Simulation summary

Q: What does MGGAC give for Hf3Zr2S6Se4 [P3m1]?
A: The electron effective mass is 0.86 m_e.

Task: estimate the WC result for CoPdP [No. 129].
Answer: formation energy -0.66 eV/atom